* pseudomorphic Pb on bare TaC(100), 3 monolayers: r2SCAN+rVV10 work function (WF) 3.94 eV, minimum interatomic distance between the first monolayer and substrate Ta 3.19 Å, Bader charge per atom in the first layer -0.01 e, absolute value of the Hirshfeld-projected spin moment per atom, top layer 0.00 μB
* amorphous SiO2 film surface with an areal OH density of 4.1/nm², reaction [C5H7O2]* + MoO2Cl2 → Cl* + [C5H7O2]MoO2Cl* at a full inhibitor layer of acetylacetone (enol) (bound by Hacac → C5H7O2* + H*; 0.7 per nm²), 1.45 nm² of surface per supercell: rev-vdW-DF2//r2SCAN+rVV10 (remark: not checked against measurements; one patch of a glass that a learned potential made; the slab has a lower form) energy of the transition state with respect to the separated reactants 0.57 eV, ΔE‡ (from the adsorbed state) 1.38 eV, E(adsorbed products) − E(separated reactants) 0.53 eV
* gaseous Co(SiCl3)(CO), name: carbonyl(trichlorosilyl)cobalt: ωB97M-V//ωB97X-D3(BJ) weight of Co-centered 3d orbitals in the relaxed anion's excess-electron orbital 68 %, weight of Co-centered 4s orbitals in the relaxed anion's excess-electron orbital 29 %, r.m.s. radius of the attached electron's orbital in the geometry-optimised anion 1.3 Å
* Ti at the Rh/TaN coincidence phase boundary, (111) plane of Rh against the Ta-terminated (0001) plane of WC-type TaN, solute coverage 1 atom per 1.00 nm², 16:13 coincidence cell, 13.9° rotation, TaN strained 1.5% and 1.5%: RPBE (remark: not checked against measurements; an idealized interface, with no sites tried inside the TaN) segregation energy at the preferred site with respect to the substitutional position in bulk Rh (negative = exothermic) 0.15 eV
* amorphous In-Ga-Zn oxide (In:Ga:Zn = 5:1:6), In atom (bonded to 5 O at 2.07 to 2.18 Å), defect-free, quenched sample 4: LAK on r2SCAN geometries (remark: such values missed their lab check, which had only other elements; a learned potential made the glass) nuclear quadrupole interaction constant C_Q(¹¹⁵In) 226 MHz
* amorphous In-Ga-Zn oxide (In:Ga:Zn = 3:2:1), Zn atom (bonded to 4 O and 2 H; to 4 O without the defect; 1.89 Å from the defect) at an O vacancy holding two H (charge 0; as two H on metals; the missing O was bonded to 2 In, 1 Ga and 1 Zn; nearest metals Zn at 1.9 Å, Ga at 2.1 Å, In at 2.5 Å, In at 3.1 Å and In at 3.6 Å): HSE06 on r2SCAN geometries (remark: such values missed their lab check; a learned potential made the glass) electric quadrupole interaction constant C_Q(⁶⁷Zn) 17.6 MHz
* a-In-Zn-O (cation ratio In:Zn = 1:1), O atom (bonded to 2 In and 2 Zn; to 3 In and 2 Zn without the defect; 3.20 Å from the defect) at an O vacancy holding one H (charge +1; as H on metal; the missing O was bonded to 4 In; nearest metals In at 2.1 Å, In at 2.2 Å, In at 2.8 Å, Zn at 3.2 Å and In at 3.2 Å): DFT (r2SCAN) (remark: such values missed their lab check; a learned potential made the glass; includes a lasting rearrangement of the glass) oxygen-17 quadrupolar coupling C_Q 4.80 MHz, quadrupolar asymmetry parameter η_Q 0.56
* the gas-phase reaction Ti(NMe2)3(OH) → Ti(NMe2)2(OH) + NMe2: ωB97M(2)//PBE0-D3(BJ) (remark: not checked against measurements) bond dissociation enthalpy at 298 K 331.7 kJ/mol